Computed values

1. Ta6Zn2AlIn3 in I4mm: r2SCAN atomic volume 17.7 Å³ per atom
2. tetragonal Y3Ru2Au in P4/mmm: PET-OMat-S (machine-learned potential) bulk modulus K 98 GPa
3. orthorhombic ordered Si0.5Sn0.5 in Pmma, (001) in-plane biaxial strain of +3.6%, no out-of-plane cell relaxation: SCAN0 calculated smallest valence-to-conduction band gap at the same k-point 0.255 eV
4. monoclinic LaScTa2O8 in C2, cell parameters taken from LaLuTa2O8: r2SCAN (remark: without LO-TO splitting) highest optical phonon frequency at Γ 785 1/cm
5. cubic WMnCrAl in F-43m: HSE06 (remark: doubtful) arithmetic mean of the Voigt and Reuss shear moduli 58.77 GPa, aggregate Young's modulus Y (VRH) 152.5 GPa, elastic tensor component C11 157.4 GPa, elastic tensor component C12 109.5 GPa, elastic tensor component C44 105.6 GPa, ν (Hill average) 0.297
6. monoclinic ordered CdS0.25Se0.5Te0.25 in P2/m: r2SCAN formation energy from the elements -0.57 eV atom⁻¹
7. tetragonal Ta3Pd2 in I4/mmm: revTPSS formation energy from the elements -0.29 eV atom⁻¹
8. YScNb2O8 in P2: SevenNet-l3i5+D3(BJ) (machine-learned potential) atomic volume 12.3 Å³ per atom
9. tetragonal AgIn2PSe2 in I-4m2, -1% isotropic strain within the (001) plane: HSE06 calculated smallest valence-to-conduction band gap at the same k-point 0.881 eV, strain-induced change in total energy 1.106 meV/atom, average in-plane normal stress (+ tensile, − compressive) -0.650 GPa
10. hexagonal TaMoRu3Pt3 in P-6m2: PBEsol ρ(300 K) 20.4 μΩ cm
11. tetragonal ordered Mg0.2Zn0.8Se in I-4m2, (001) in-plane biaxial strain of -4.5%, no out-of-plane cell relaxation: PBEsol calculated electronic band gap 1.72 eV
12. CaOs2As2 in I4/mmm: PET-OMat-S (machine-learned potential) formation energy from the elements -0.28 eV atom⁻¹
13. LaNbO4 in P2/c: PBEsol lowest zone-center optical phonon frequency (negative if imaginary) 111.0 1/cm, ε∞ (isotropic average) 5.006, long-wavelength refractive index n∞ averaged over polarisation directions 2.237; vs observed: LaNbO4 (fergusonite, C2/c): refractive index 2.187 (single crystal, greatest principal value)
14. TiRh2Al3 in P4/mmm, +0.75% biaxial strain in the (001) plane: HSE06 calculated electronic band gap 0.00 eV
15. tetragonal Ag5Cu3 in P4/mmm, under uniaxial strain of +0.75% in the [110] direction: PBEsol lowest zone-center optical phonon frequency (negative if imaginary) 52.81 1/cm
16. orthorhombic ordered Hg0.5Zn0.5Se in Pmc21: DD-r²SCANH calculated electronic band gap 1.06 eV
17. tetragonal Mo2Ge in I4/mmm: rVV10 DOS within ~0.2 eV of EF 0.707 states/eV per atom, average band velocity magnitude at EF 4.241 10⁵ m/s
18. tetragonal InSn in I41/amd: HSEsol calculated electronic band gap 0.00 eV; vs observed: InSn (phase not stated): band gap 0 eV (a metal, no gap)
19. cubic PdCu4Sb in F-43m, shear strain of +3.38% between the [001] and [110] directions: r2SCAN lowest zone-center optical phonon frequency (negative if imaginary) 32.80 1/cm
20. BiSbTe3 in P2/m: TPSSh calculated electronic band gap 0.64 eV
21. orthorhombic CsRbAuBi in Ama2: PBEsol Debye temperature from elastic wave velocities 84.58 K
22. In2Al3As2Sb3 in R3m, -4.5% biaxial strain in the (0001) plane: evGW@r²SCAN calculated electronic band gap 1.29 eV
23. trigonal ordered Sc0.25Al0.75N in P3m1, +1% isotropic strain within the (0001) plane: r²SCAN+rVV10 calculated electronic band gap 3.41 eV
24. KGeSb in P63mc: r2SCAN atomic volume 32.1 Å³ per atom